First-principles data

Formula	Space group	Case	Method	Remark	Result
4H-SiC	P63mc	Si on C's site next to interstitial H, on the hexagonal site of C, net spin 1 μB at charge 0 and 0 μB at charge -1, in a metastable form at charge -1	DD-r2SCAN	one charge is never the lowest (negative U); such values missed their lab check	relaxation energy (charge 0, from the geometry of charge -1) 0.85 eV; Huang Rhys factor (charge 0, from the geometry of charge -1) 10; effective phonon energy (charge 0, along the 0/-1 configuration coordinate) 81 meV; relaxation energy (charge -1, from the geometry of charge 0) 0.85 eV; Huang Rhys factor (charge -1, from the geometry of charge 0) 10; effective phonon energy (charge -1, along the 0/-1 configuration coordinate) 79 meV
P-doped silica glass (PSG, atomic P/Si = 1/8, Si32P4O74 supercell)	-	reaction P-O + HBr → P-Br + H-O of one molecule with one P-O bond, one typical scissile bond of 1.56 Å, first coordination shell of the attacked P: 4 O, of the leaving O: 1 P and 1 Si subtending 127°	r2SCAN+rVV10	barely checked against measurements; the glass is a bond-switching model; other bonds change too; probably about 0.2 eV too low, to judge by coupled cluster on molecules; the highest of 2 saddles; a higher saddle may lie on the way	transition-state energy (relative to the free gas and the empty glass) 2.35 eV; activation barrier (from the molecule's lowest state beside the bond) 2.57 eV
SiO2 on (11-20) 4H-SiC	-	O atom (bonded to 2 Si at 1.64 to 1.65 Å with an angle of 139°; 2.1 Å from the defect's centre; 1.1 Å into the amorphous SiO2 from the interface) at a Si vacancy (charge -2; 0.7 Å into the 4H-SiC from the interface) in a stack	r2SCAN ΔSCF on HSE06 geometries	atoms' shifts narrowly missed their lab check; one small model of the interface; atoms move off their sites; not converged with the cell's size	core-level O 1s binding-energy shift (relative to the same atom without the defect) -0.94 eV
Pt(111)/w-Al0.67Sc0.33N(0001)/Pt(111) capacitor in short circuit	-	8 cation planes, ordered alloy with zigzag minority-cation chains, fcc Pt in-plane strained to the film, abrupt interfaces and one domain, all top-interface cations of the film replaced by Sc, polarization pointing into the film from the top interface	r2SCAN+rVV10	not checked against measurements	out-of-plane polarization in the film's middle as a share of the bulk's 98 %